According to transition-state theory on rev-vdW-DF2//r2SCAN+rVV10, dichlorobis(cyclopentadienyl)hafnium adsorbed on a-SiO₂ with a surface OH coverage of 4.1 per nm² (simulation cell cross-section 1.45 nm²) (remark: not checked against measurements; one patch of a glass that a learned potential made; the reference surface relaxed to a lower form; the slab has a lower form) has an activation energy of non-dissociative desorption at 250 °C (Arrhenius) of 1.11 eV, a log10 of the rate constant for non-dissociative desorption in s⁻¹ at 150 °C of 5.1, a log10 of the rate constant for non-dissociative desorption in s⁻¹ at 250 °C of 7.6, a log10 of the rate constant for non-dissociative desorption in s⁻¹ at 350 °C of 9.3 and a log10 of the rate constant for non-dissociative desorption in s⁻¹ at 450 °C of 10.6.

At the transition-state theory on HSE06-D3(BJ)//r2SCAN+rVV10 level, tricarbonyl(2,3-dimethylbutadiene)ruthenium adsorbed on a full inhibitor layer of acetylacetone (enol) (bound by Hacac + NH2* → C5H7O2* + NH3; 3.4 per nm²), less one molecule per cell, on amorphous Si3N4 with 4.3 NH2 and 4.3 NH per nm² (1.16 nm² cell) (remark: not checked against measurements; one patch of a glass that a learned potential made; the slab has a lower form; with estimated vibrations) shows an activation energy of non-dissociative desorption at 250 °C (Arrhenius) of 0.59 eV, a log10 of the rate constant for non-dissociative desorption in s⁻¹ at 150 °C of 11.4 and a log10 of the rate constant for non-dissociative desorption in s⁻¹ at 250 °C of 12.7.

According to transition-state theory on HSE06-D3(BJ)//r2SCAN+rVV10, tricarbonyl(cycloheptatriene)molybdenum adsorbed on a full inhibitor layer of ethanol (bound by EtOH + OH* → C2H5O* + H2O; 5.4 per nm²) on a-Al₂O₃ with a surface OH coverage of 7.2 per nm² (simulation cell cross-section 1.11 nm²) (remark: not checked against measurements; one patch of a glass that a learned potential made; the slab has a lower form; with estimated vibrations) has an activation energy of non-dissociative desorption at 250 °C (Arrhenius) of 0.55 eV, a log10 of the rate constant for non-dissociative desorption in s⁻¹ at 150 °C of 11.4 and a log10 of the rate constant for non-dissociative desorption in s⁻¹ at 250 °C of 12.7.

At the transition-state theory on r2SCAN+rVV10 level, bis(cyclopentadienyl)dimethylhafnium adsorbed on a full inhibitor layer of acetic acid (bound by AcOH + OH* → C2H3O2* + H2O; 6.7 per nm²), less one molecule per cell, on a-HfO₂ with a surface OH coverage of 6.7 per nm² (simulation cell cross-section 1.19 nm²) (remark: not checked against measurements; one patch of a glass that a learned potential made; with estimated vibrations) shows an activation energy of non-dissociative desorption at 250 °C (Arrhenius) of 0.62 eV, a log10 of the pre-exponential for desorption of the adsorbed molecule without reaction, in s⁻¹, at 250 °C of 17.8, a log10 of the rate constant for non-dissociative desorption in s⁻¹ at 150 °C of 10.4, a log10 of the rate constant for non-dissociative desorption in s⁻¹ at 250 °C of 11.8 and a log10 of the rate constant for non-dissociative desorption in s⁻¹ at 350 °C of 12.7.

According to transition-state theory on rev-vdW-DF2//r2SCAN+rVV10, MoOF4 adsorbed on a full inhibitor layer of bis(dimethylamino)dimethylsilane (bound by SiMe2(NMe2)2 → SiC4H12N* + C2H6N*; 1.1 per nm²), less one molecule per cell, on clean TiN(100) surface (simulation cell cross-section 1.78 nm²) (remark: not checked against measurements; its electronic state is in doubt; with estimated vibrations) has an activation energy of non-dissociative desorption at 400 °C (Arrhenius) of 4.61 eV, a log10 of the rate constant for non-dissociative desorption in s⁻¹ at 250 °C of -26.0, a log10 of the rate constant for non-dissociative desorption in s⁻¹ at 400 °C of -16.1 and a log10 of the rate constant for non-dissociative desorption in s⁻¹ at 550 °C of -9.8.

According to transition-state theory on optB88-vdW//r2SCAN+rVV10, MoF6 adsorbed on clean Co(0001) (simulation cell cross-section 0.84 nm²) (remark: not checked against measurements) has an activation energy of non-dissociative desorption at 250 °C (Arrhenius) of 1.34 eV, a log10 of the rate constant for non-dissociative desorption in s⁻¹ at 150 °C of -0.4, a log10 of the rate constant for non-dissociative desorption in s⁻¹ at 250 °C of 2.7, a log10 of the rate constant for non-dissociative desorption in s⁻¹ at 350 °C of 4.8 and a log10 of the rate constant for non-dissociative desorption in s⁻¹ at 450 °C of 6.2.

According to transition-state theory on r2SCAN+rVV10, HfCl4 adsorbed on a full inhibitor layer of aniline (bound by aniline + OH* → C6H6N* + H2O; 3.8 per nm²), less one molecule per cell, on native-oxide model for ruthenium consisting of a disordered RuO₂ layer on Ru(0001) with 3.8 OH per square nanometre (simulation cell cross-section 1.57 nm²) (remark: not checked against measurements; its electronic state is in doubt; one patch of a glass that a learned potential made; with estimated vibrations) has an activation energy of non-dissociative desorption at 250 °C (Arrhenius) of 1.50 eV, a log10 of the pre-exponential for desorption of the adsorbed molecule without reaction, in s⁻¹, at 250 °C of 18.7, a log10 of the rate constant for non-dissociative desorption in s⁻¹ at 150 °C of 0.8, a log10 of the rate constant for non-dissociative desorption in s⁻¹ at 250 °C of 4.2 and a log10 of the rate constant for non-dissociative desorption in s⁻¹ at 350 °C of 6.6.

According to transition-state theory on optB88-vdW//r2SCAN+rVV10, tetrakis(dimethylamido)molybdenum adsorbed on a-Ta₂O₅ with a surface OH coverage of 4.7 per nm² (simulation cell cross-section 1.27 nm²) (remark: not checked against measurements; one patch of a glass that a learned potential made; the slab has a lower form) has an activation energy of non-dissociative desorption at 250 °C (Arrhenius) of 1.56 eV, a log10 of the rate constant for non-dissociative desorption in s⁻¹ at 150 °C of 6.0, a log10 of the rate constant for non-dissociative desorption in s⁻¹ at 250 °C of 9.5 and a log10 of the rate constant for non-dissociative desorption in s⁻¹ at 350 °C of 11.9.

According to transition-state theory on optB88-vdW//r2SCAN+rVV10, MoO2Cl2 adsorbed on a full inhibitor layer of butanethiol (bound by BuSH → C4H9S* + ½ H2; 6.1 per nm²), less one molecule per cell, on bare Cu(111) (1.48 nm² cell) (remark: not checked against measurements; the inhibitors move aside, over an unknown barrier; with estimated vibrations) has an activation energy of non-dissociative desorption at 400 °C (Arrhenius) of 0.82 eV, a log10 of the rate constant for non-dissociative desorption in s⁻¹ at 250 °C of 8.7, a log10 of the rate constant for non-dissociative desorption in s⁻¹ at 400 °C of 10.5 and a log10 of the rate constant for non-dissociative desorption in s⁻¹ at 550 °C of 11.6.

At the transition-state theory on HSE06-D3(BJ)//r2SCAN+rVV10 level, tricarbonyl(trimethylenemethane)ruthenium adsorbed on a full inhibitor layer of aniline (bound by aniline + OH* → C6H6N* + H2O; 2.7 per nm²), less one molecule per cell, on amorphous TiO2 with 4.1 OH per nm² (1.46 nm² cell) (remark: not checked against measurements; one patch of a glass that a learned potential made; with estimated vibrations) shows an activation energy of non-dissociative desorption at 250 °C (Arrhenius) of 0.73 eV, a log10 of the rate constant for non-dissociative desorption in s⁻¹ at 150 °C of 8.8, a log10 of the rate constant for non-dissociative desorption in s⁻¹ at 250 °C of 10.5 and a log10 of the rate constant for non-dissociative desorption in s⁻¹ at 350 °C of 11.6.

At the transition-state theory on rev-vdW-DF2//r2SCAN+rVV10 level, tetrakis(dimethylamido)hafnium adsorbed on a full inhibitor layer of diethyl sulfide (bound by Et2S → C2H5S* + C2H5*; 2.7 per nm²), less one molecule per cell, on bare W(110) (1.48 nm² cell) (remark: not checked against measurements; with estimated vibrations) shows an activation energy of non-dissociative desorption at 250 °C (Arrhenius) of 0.69 eV, a log10 of the rate constant for non-dissociative desorption in s⁻¹ at 150 °C of 10.9 and a log10 of the rate constant for non-dissociative desorption in s⁻¹ at 250 °C of 12.5.

At the transition-state theory on optB88-vdW//r2SCAN+rVV10 level, (cyclopentadienyl)tris(dimethylamido)hafnium adsorbed on a full inhibitor layer of acetylacetone (enol) (bound by Hacac → C5H7O2* + ½ H2; 2.5 per nm²), less one molecule per cell, on clean Ru(0001) (simulation cell cross-section 1.57 nm²) (remark: not checked against measurements; with estimated vibrations) shows an activation energy of non-dissociative desorption at 250 °C (Arrhenius) of 1.13 eV, a log10 of the rate constant for non-dissociative desorption in s⁻¹ at 150 °C of 5.6, a log10 of the rate constant for non-dissociative desorption in s⁻¹ at 250 °C of 8.2 and a log10 of the rate constant for non-dissociative desorption in s⁻¹ at 350 °C of 9.9.